formula	system	functional	remark	⁸⁷Sr principal hyperfine coupling constant of smallest magnitude [MHz]	intermediate-magnitude principal value of the ⁸⁷Sr hyperfine tensor [MHz]	⁸⁷Sr principal hyperfine coupling constant of largest magnitude [MHz]
monoclinic ZrO2	strontium atom occupying a zirconium lattice site adjacent to an oxygen-site vacancy, charge -1, spin 1/2, on the O site with 3 Zr at a mean 2.09 Å, about C1 symmetry, nucleus: Sr with 6 O at 2.29 to 2.53 Å, part of the defect, 3.78 Å from the atom with the most spin	HSE06	the isotropic part lacks core polarization	-47.6	-48.0	-66.0